DFT results

Within r2SCAN, a vacancy of Se next to a vacancy of Se in zinc-blende ZnSe (F-43m) (in its lowest form at each charge) (remark: not checked against measurements) is found to have a lowest principal value of the elastic dipole (positive if it expands the crystal) (charge 0) of -12.7 eV, a middle principal value of the elastic dipole (positive if it expands the crystal) (charge 0) of -9.6 eV and a highest principal value of the elastic dipole (positive if it expands the crystal) (charge 0) of -5.9 eV.